Within HSE06, a substitutional chromium impurity at the indium site in CuAu-ordered CuInS2 (site fraction 1/8) (remark: doubtful: it includes the strain energy of another functional's geometry) is found to have a ΔE_sub of 0.60 eV.
Within r2SCAN, a (101) slab of tantalum germanide Ta2Ge (I4/mcm, No. 140) (t_film = 10.0 Å) is found to have an E_surf of 2.21 J/m².
A substitutional barium impurity at the yttrium site (site 1 of 2) in Y6PAs5 (C2/m, No. 12) (site fraction 1/18) was studied in HISS, where its DOS near E_F (about ±0.4 eV) equals 0.114 states/eV per atom.
A (10-10) slab of Co-Al compound Co5Al (P-62m, No. 189) (t_film = 11.2 Å) was studied in r2SCAN, where its total magnetic moment per atom equals 1.44 μB per atom.
the lead cadmium tin telluride PbCdSn2Te4 (C2/m, No. 12) was studied in PET-OMat-S (machine-learned potential), where its average volume per atom equals 32.5 Å^3/atom.
The (10-10) surface of TiRhAs (P-62m) (11.1 Å film) was studied in r²SCAN+SOC, where its DOS near E_F (about ±0.2 eV) equals 0.801 states/eV per atom.
CuSiO3 (Pmma, No. 51) was studied in DSH (remark: not the ground state), where its theoretical HOMO-LUMO energy gap ΔE_HL equals 6.437 eV and its maximum spin magnetic moment on a single atom equals 0.881 μB.
Within SOGGA, a (10-10) slab of Y-Pt-Sn compound YPt2Sn (P6_3/mmc, No. 194) (t_film = 3.9 Å) is found to have a DOS near E_F (about ±0.2 eV) of 0.741 states/eV per atom.
hexagonal-diamond Ge (P6_3/mmc, No. 194) was studied in BLYP, where its DOS near E_F (about ±0.4 eV) equals 0.062 states/eV per atom.
Within PET-OMat-S (machine-learned potential), a neutral vacancy on the vanadium sublattice (site 3 of 3) in ordered V3W0.5Mo0.5 (P4/mmm, No. 123) (32-atom cell, chemical potentials of the pure elements) is found to have a defect formation enthalpy ΔH_f of 2.87 eV.
MgMnP (P4/nmm) was studied in LDA, where its total magnetic moment per atom equals 0.70 μB per atom.
Within HSE06, a neutral antimony-on-phosphorus antisite (site 2 of 3) in InAlPSb (Pmm2, No. 25) (24 atoms/cell) is found to have a theoretical width of the largest electronic gap close to E_F of 1.079 eV and a theoretical HOMO-LUMO energy gap ΔE_HL of 1.079 eV.
the magnesium lead tin sulfide MgPb3SnS5 (Cm, No. 8) was studied in GW (G0W0 from r²SCAN), where its theoretical width of the largest electronic gap close to E_F equals 0.701 eV and its theoretical HOMO-LUMO energy gap ΔE_HL equals 0.701 eV.
A (100) slab of Hf-Ti-Al compound HfTi2Al2 (P4/mbm, No. 127) (t_film = 3.7 Å) was studied in optB88-vdW, where its vacuum work function equals 4.27 eV.
Within PBEsol, a (100) slab of Ba-Sn-Bi compound Ba2SnBi2 (Cmc2_1, No. 36) (t_film = 7.0 Å) is found to have an E_surf of 0.55 J/m².
Within HSE06@PBE, Zn3SSeTe(100) (Imm2, No. 44) (t_film = 8.1 Å) is found to have a theoretical min. direct gap of 2.430 eV.